Calculated properties

- a-HfO2 (6.7 OH/nm²), reaction [C2H3O2]* + HfCp(OMe)3 → OMe* + [C2H3O2]Hf(C5H5)(OMe)2* (HfCp(OMe)3 = (cyclopentadienyl)trimethoxohafnium) at a full inhibitor layer of acetic acid (bound by AcOH + OH* → C2H3O2* + H2O; 6.7 per nm²), less one molecule per cell,, at a gas pressure of 10 Pa, in a 1.19 nm² simulation cell: transition-state theory on ωB97M-V//r²SCAN+rVV10 (remark: not checked against measurements; a higher saddle may lie on the way; an unconfirmed saddle; one patch of a glass that a learned potential made; with estimated vibrations) common logarithm of the forward reaction rate coefficient (per second, from the adsorbed state) at 250 °C -4.2
- Si(100)-(2×1), with one H on each dimer atom, carrying the product of Si-H* + MoO2Cl2 → Si-MoO2Cl* + HCl (with one of its O inserted into a bond of the surface), reaction MoOCl(μ-O)* + H2 → MoHCl(OH)(μ-O)*, at a gas pressure of 10 Pa, in a 1.18 nm² simulation cell: transition-state theory on HSE06-D3(BJ)//r²SCAN+rVV10 (remark: not checked against measurements; a barrierless path may exist; a spin crossing wasn't calculated; its electronic state is in doubt; the path was followed in a higher electronic state; the precursor's own reaction is doubtful) Arrhenius Ea of the reaction from the adsorbed state at 250 °C 1.05 eV, common logarithm of the forward reaction rate coefficient (per second, from the adsorbed state) at 250 °C 3.0
- β-Si3N4(0001) with 6.0 OH and 6.0 NH per nm², carrying the product of Ru(chd)(CO)3 → Ru(chd)(CO)2* + CO, reaction Ru(chd)(CO)2* + H2 → Ru(chd)(CO)(H2)* + CO, at a gas pressure of 10 Pa, in a 1.50 nm² simulation cell: transition-state theory on HSE06-D3(BJ)//r²SCAN+rVV10 (remark: not checked against measurements; the reference surface relaxed to a lower form; the slab has a lower form; with estimated vibrations) log10(net TOF / s⁻¹) at 150 °C, without competing reactions -16.0, log10(net TOF / s⁻¹) at 250 °C, without competing reactions -12.3, log10(net TOF / s⁻¹) at 350 °C, without competing reactions -9.8, log10(net TOF / s⁻¹) at 450 °C, without competing reactions -8.0
- bare (110) face of tungsten, reaction AlMe3 → AlMe2* + Me* (AlMe3 = trimethylaluminium) at a full inhibitor layer of aniline (bound by aniline → C6H6N* + ½ H2; 2.7 per nm²), less one molecule per cell,, at a gas pressure of 10 Pa, in a 1.48 nm² simulation cell: transition-state theory on optB88-vdW//r²SCAN+rVV10 (remark: not checked against measurements; with estimated vibrations) Arrhenius Ea of the reaction from the adsorbed state at 250 °C 0.15 eV, common logarithm of the forward reaction rate coefficient (per second, from the adsorbed state) at 250 °C 11.7, log10 of the reverse rate constant in s⁻¹ at 250 °C 10.6, log10(forward TOF / s⁻¹) at 250 °C, without the back reaction 4.4
- a-SiO2 (4.1 OH/nm²), reaction O-H* + Ru(EtCp)2 → O-Ru(EtCp)* + EtCpH (Ru(EtCp)2 = bis(ethylcyclopentadienyl)ruthenium) at a full inhibitor layer of (tert-butyl)(dimethylamino)dimethylsilane (bound by SiMe2(tBu)(NMe2) + H* → SiC6H15* + C2H7N; 2.1 per nm²), at a gas pressure of 10 Pa, in a 1.45 nm² simulation cell: transition-state theory on r²SCAN+rVV10 (remark: not checked against measurements; an unconfirmed saddle; one patch of a glass that a learned potential made; the separated products may be too high; the slab has a lower form; with estimated vibrations) log10(net TOF / s⁻¹) at 150 °C, without competing reactions -23.1, log10(net TOF / s⁻¹) at 250 °C, without competing reactions -19.3, log10(net TOF / s⁻¹) at 350 °C, without competing reactions -16.7
- clean TiN (100) facet, trimethylindium adsorbed on a full inhibitor layer of aniline (bound by aniline → C6H6N* + ½ H2; 4.5 per nm²), at a gas pressure of 10 Pa, in a 1.78 nm² simulation cell: transition-state theory on rev-vdW-DF2//r²SCAN+rVV10 (remark: not checked against measurements; with estimated vibrations) log₁₀ of the equilibrium fractional surface coverage of the undissociated molecule at 250 °C, reactions excluded -8.9
- Co(0001) with 1 ML of H in fcc hollow sites, reaction MoO2Cl2 → MoOCl2* + O*, 0.84 nm² supercell: rev-vdW-DF2//r²SCAN+rVV10 (remark: r2SCAN+rVV10 missed its lab check on barriers; from a constrained structure, not a true saddle) activation barrier relative to the adsorbed state 2.60 eV, TS energy relative to separated reactants 2.23 eV
- a-Al2O3 (7.2 OH/nm²), reaction SiPh(OMe)3 → SiPh(OMe)2* + OMe* (with one of the surface's OH pulled off it and onto the Si, so that the unit has no bond to the surface; SiPh(OMe)3 = trimethoxy(phenyl)silane), at a gas pressure of 10 Pa, in a 2.22 nm² simulation cell: transition-state theory on ωB97M-V//r²SCAN+rVV10 (remark: r2SCAN+rVV10 missed its lab check on sticking probabilities; a higher saddle may lie on the way; one patch of a glass that a learned potential made; the slab has a lower form; with estimated vibrations) common logarithm of the forward reaction rate coefficient (per second, from the adsorbed state) at 250 °C 1.2
- amorphous MoO3 with an OH density of 4.1 nm⁻², as a model of native Mo oxide, reaction MoCl5 → MoCl4* + Cl* at a full inhibitor layer of butylphosphonic acid (bound by BuPO3H2 + OH* → PC4H10O3* + H2O; 3.4 per nm²), 1.46 nm² supercell: rev-vdW-DF2//r²SCAN+rVV10 (remark: not checked against measurements; a lower path may exist; a structure isn't fully relaxed; from a constrained structure, not a true saddle; may be too low, as electrons probably enter the slab's coarsely sampled conduction band; one patch of a glass that a learned potential made) TS energy relative to separated reactants -0.24 eV, activation barrier relative to the adsorbed state 0.75 eV, transition-state destabilization by the inhibitor (positive if raised), inhibited minus uninhibited surface at their respective best sites 0.51 eV
- wurtzite CoO(0001) with 5.7 bridging OH per nm² (a model of cobalt's native oxide), reaction O-H* + Ru(tmm)(CO)3 → O-Ru(CO)3(tmm·H)* (Ru(tmm)(CO)3 = tricarbonyl(trimethylenemethane)ruthenium) at a full inhibitor layer of butylphosphonic acid (bound by BuPO3H2 → PC4H10O3* + H*; 2.8 per nm²), less one molecule per cell,, 1.40 nm² cell: optB88-vdW//r²SCAN+rVV10 (remark: not checked against measurements; the reference layer relaxed to a lower form; this method nearly closes the oxide's gap) TS energy relative to separated reactants 0.30 eV, activation barrier relative to the adsorbed state 1.50 eV, transition-state destabilization by the inhibitor (positive if raised), inhibited minus uninhibited surface at their respective best sites 0.13 eV, energy change of reaction from isolated reactants to adsorbed products -0.80 eV
- bare (0001) face of ruthenium, reaction HfCl4 → HfCl4* (between the inhibitors) at a full inhibitor layer of (dimethylamino)dimethyl(octyl)silane (bound by SiMe2(nOct)(NMe2) → SiC12H28N* + ½ H2; 1.9 per nm²), less one molecule per cell,, 1.57 nm² supercell: rev-vdW-DF2//r²SCAN+rVV10 (remark: not checked against measurements; the inhibitors move aside, over an unknown barrier; the reference layer relaxed to a lower form; the top may be a constrained point on the way into the layer) TS energy relative to separated reactants -0.57 eV
- bare (110) face of molybdenum, AlCl3 adsorbed on a full inhibitor layer of (dimethylamino)trimethylsilane (bound by SiMe3(NMe2) → SiC5H14N* + ½ H2; 2.0 per nm²), at a gas pressure of 10 Pa, in a 1.54 nm² simulation cell: transition-state theory on rev-vdW-DF2//r²SCAN+rVV10 (remark: not checked against measurements; the inhibitors move aside, over an unknown barrier; with estimated vibrations) log₁₀ of the equilibrium fractional surface coverage of the undissociated molecule at 250 °C, reactions excluded 0.0
- amorphous WO3 with 4.1 OH per nm² (a model of tungsten's native oxide), carrying the product of O-H* + Ru(dmpd)2 → O-Ru(dmpd)* + Hdmpd, reaction Ru(dmpd)* + H2 → RuH(dmpd)* + H* (with that H on an atom that held the fragment), 1.46 nm² supercell: r²SCAN+rVV10 (remark: not checked against measurements; an unconfirmed saddle; one patch of a glass that a learned potential made; the path was followed in a higher electronic state; the precursor's own reaction is doubtful) activation barrier relative to the adsorbed state 1.56 eV, TS energy relative to separated reactants 1.01 eV
- bare (111) face of copper, reaction Mn(iPr-amd)2 → C16H33MnN4* + H* (by C-H scission; Mn(iPr-amd)2 = bis(N,N'-diisopropylacetamidinato)manganese), 1.48 nm² supercell: rev-vdW-DF2//r²SCAN+rVV10 (remark: r2SCAN+rVV10 missed its lab check on barriers; crowded by its periodic images; the adsorbed molecule has a nearly broken bond) activation barrier relative to the adsorbed state 1.11 eV
- bare cubic TaN(100), distorted, butanethiol adsorbed, at a gas pressure of 10 Pa, in a 1.54 nm² simulation cell: transition-state theory on rev-vdW-DF2//r²SCAN+rVV10 (remark: not checked against measurements; a structure isn't fully relaxed; its electronic state is in doubt; the ideal slab's distortion is peculiar to this cell) log₁₀ of the equilibrium fractional surface coverage of the undissociated molecule at 250 °C, reactions excluded -2.6
- disordered RuO2 layer on Ru(0001), with 3.8 OH per nm² (a model of ruthenium's native oxide), reaction O-H* + Hf(NMe2)4 → O-Hf(NMe2)3* + HNMe2 (Hf(NMe2)4 = tetrakis(dimethylamido)hafnium) at a full inhibitor layer of bis(dimethylamino)dimethylsilane (bound by SiMe2(NMe2)2 + H* → SiC4H12N* + C2H7N; 1.9 per nm²), at a gas pressure of 10 Pa, in a 1.57 nm² simulation cell: transition-state theory on rev-vdW-DF2//r²SCAN+rVV10 (remark: not checked against measurements; from a constrained structure, not a true saddle; its electronic state is in doubt; one patch of a glass that a learned potential made; the top may be a constrained point on the way into the layer; with estimated vibrations) log10(net TOF / s⁻¹) at 150 °C, without competing reactions -9.5, log10(net TOF / s⁻¹) at 250 °C, without competing reactions -8.7, log10(net TOF / s⁻¹) at 350 °C, without competing reactions -8.2